Simulation summary

| crystal | symmetry | system | method | remark | result |
|---|---|---|---|---|---|
| amorphous mixed oxide of indium, gallium and zinc in the atomic proportions 1:1:2 | - | O atom (bonded to 1 In, 1 Ga and 1 Zn; 3.44 Å from the defect) at interstitial H (charge +1; as a hydroxyl; nearest metals Ga at 2.4 Å, Ga at 2.6 Å, In at 2.8 Å, Zn at 3.1 Å and In at 3.3 Å) | HSE06 on r2SCAN geometries | such values missed their lab check; a learned potential made the glass | C_Q(¹⁷O) 4.26 MHz |
| diamond cubic Si | Fd-3m | Cr on Si's site, charge -1, spin 3/2, about C3v symmetry, nucleus: Cr with 4 Si at 2.43 Å, part of the defect and with the most spin | HSE06 | - | site spin magnetisation (Voronoi-cell integration) 3.576 electrons; net s-electron spin within the atom's projector augmented-wave sphere 0.043 electrons; Np↑ − Np↓ in the atom's PAW sphere 0.008 electrons; d-orbital spin population in the atom's PAW sphere 3.293 electrons |
| substitutional aluminum at the Hf site in the 180° polarization domain wall lying on (010) in Pca2_1 HfO2 | - | with the tetragonal pattern reversed and the polar layers in register, which is locally Pbca, at -2% biaxial strain across the polar axis, charge -1, defect at (0, 0, 0) of the non-polar parent's cell, one defect per 52 Å² of wall, wall moving with oxygen crossing the cation plane | r2SCAN+rVV10 | not checked against measurements | energy barrier for moving the defect-free domain wall over the same wall area 0.739 eV |
| a single Ru adatom on Cu(111) with Zn in a quarter of its top layer | - | - | transition-state theory on RPBE with r2SCAN+rVV10's prefactor | not checked against measurements; the added element's arrangement is assumed | jump rate per path along the easiest diffusion direction at 25 °C 3e+09 s⁻¹; jump rate per path along the easiest diffusion direction at 100 °C 1.1e+10 s⁻¹; jump rate per path along the easiest diffusion direction at 250 °C 4.8e+10 s⁻¹ |
| LaSi2 (lanthanum disilicide) | I41/amd, tetragonal | 0.2 at.% excess La | RPBE + dilute-defect thermodynamics | the same calculation in r2SCAN missed its lab check on diffusion in compounds; a lower path may exist | apparent activation energy for diffusion parallel to c by the La vacancy mechanism at 300 °C, formation and migration energies combined 5.23 eV; effective activation energy for divacancy-mediated diffusion along the c axis at 300 °C (formation + migration) 3.88 eV; Ea,eff for La_i-mediated diffusion along [001] at 300 °C (formation + migration) 6.42 eV; Ea,eff for Si_i-mediated diffusion along [001] at 300 °C (formation + migration) 3.83 eV |
| non-crystalline HfO2 with 6.7 surface OH groups per square nanometer | - | reaction O-[C4H12NSi]* + Hf(NMe2)4 → O-Hf(NMe2)3* + [C4H12NSi]NMe2 (Hf(NMe2)4 = tetrakis(dimethylamido)hafnium) at a full inhibitor layer of bis(dimethylamino)dimethylsilane (bound by SiMe2(NMe2)2 + H* → SiC4H12N* + C2H7N; 1.7 per nm²), less one molecule per cell,, 1.19 nm² cell | ωB97M-V//r2SCAN+rVV10 | not checked against measurements; one patch of a glass that a learned potential made; other bonds change too | final-state energy with products adsorbed, relative to reactants at infinite separation -1.58 eV |
| Hf0.5Zr0.5O2 in the tetragonal P42/nmc structure with Ba replacing 3.12% of the cations, charge-balanced by vacancies on 1.56% of the O sites | - | clamped to the polar phase's (111) plane at 0% biaxial strain, in its own lowest orientation, one quasi-random Zr16Hf15BaO63 cell | r2SCAN | not checked against measurements; the tetragonal cell is distorted, and is tetragonal only on average | mean high-frequency relative permittivity 4.87 |
| product-side complex in the gas-phase protolytic ligand exchange MoF6 + N2H4 → Mo(NH2NH)F5 + HF | - | singlet | ωB97M-V//ωB97X-D3(BJ) | not checked against measurements | enthalpy relative to the separated reactants at 298 K -78.8 kJ/mol |